DFT results

An ordered monolayer of the thiol C4H10S (R-SH → RS* + ½ H2, R = butyl) on bare Co(0001) substrate (coverage 3.81 molecules nm⁻², 1 per surface cell) was studied in BEEF-vdW on rev-vdW-DF2 geometries (remark: not checked against measurements; uncertain by about 0.2 μB), where its spin moment of the ferromagnetic slab after coating minus that before equals -0.5 μB per molecule.